LDA predicts that Ti3Sn (#223) has an average DOS within approximately ±0.2 eV of the Fermi level of 1.607 states/eV per atom.
LDA+SOC gives MgAuCu2 (#119) an average DOS within approximately ±0.2 eV of the Fermi level of 0.305 states/eV per atom and a mean carrier speed at the Fermi energy of 10.50 10⁵ m/s.
PBEsol predicts that Ca2Pd3Si (#166) (+1% biaxial strain in the (11-20) plane) has an average DOS within approximately ±0.2 eV of the Fermi level of 0.339 states/eV per atom, an elastic strain energy of 2.361 meV atom⁻¹ and an average in-plane stress (tensile positive) of 2.062 GPa.
OFR2 gives Hf3Sb2 (#166) an average DOS within approximately ±0.2 eV of the Fermi level of 0.740 states/eV per atom.
HSE06 gives Mg6GaSn (P4/mmm) an average DOS within approximately ±0.2 eV of the Fermi level of 0.287 states/eV per atom.
PBEsol predicts that BaCdGa (P63/mmc) (on the lattice of BaCdSn) has an average DOS within approximately ±0.2 eV of the Fermi level of 1.183 states/eV per atom.
LDA predicts that α-VIr (Cmmm) has an average DOS within approximately ±0.2 eV of the Fermi level of 0.659 states/eV per atom and a mean carrier speed at the Fermi energy of 2.921 10⁵ m/s.
r²SCAN+SOC predicts that BaRuAs2 (#166) has an average DOS within approximately ±0.2 eV of the Fermi level of 0.524 states/eV per atom.
LDA+SOC gives Hf4RhAg (#123) an average DOS within approximately ±0.2 eV of the Fermi level of 0.559 states/eV per atom.
vdW-DF-cx gives Si2Se3 (#166) an average DOS within approximately ±0.2 eV of the Fermi level of 0.322 states/eV per atom.
LDA gives Au2CuIn (#139) an average DOS within approximately ±0.2 eV of the Fermi level of 0.282 states/eV per atom and a mean carrier speed at the Fermi energy of 13.13 10⁵ m/s.
vdW-DF-cx gives Ti5MoCo4 (#123) (+1.5% biaxial strain in the (110) plane) an average DOS within approximately ±0.2 eV of the Fermi level of 1.082 states/eV per atom.
HSE06 predicts that Mn3Rh (Pm-3m) (+2.25% biaxial strain in the (001) plane, other dimensions held) has an average DOS within approximately ±0.2 eV of the Fermi level of 0.306 states/eV per atom, a near-E_F spin polarization of -38.87 % and a largest atomic spin magnetic moment of 3.889 μ_B. In experiments on unstrained Mn3Rh (phase not stated), the ordered moment is 3.6 μB (for Mn, 77 K, neutron diffraction).
r²SCAN gives Ba3GaO (#221) an average DOS within approximately ±0.2 eV of the Fermi level of 0.936 states/eV per atom.
LDA predicts that TiGe (#187) (on the lattice of SnGe) has an average DOS within approximately ±0.2 eV of the Fermi level of 1.322 states/eV per atom, a near-E_F spin polarization of 23.51 % and a largest atomic spin magnetic moment of 0.251 μ_B.
vdW-DF predicts that SrPbFeBiO6 (#216) (remark: not the ground state; doubtful: the result may owe much to the strain of another method's geometry) has an average DOS within approximately ±0.2 eV of the Fermi level of 0.241 states/eV per atom, a near-E_F spin polarization of -87.35 % and a largest atomic spin magnetic moment of 2.519 μ_B.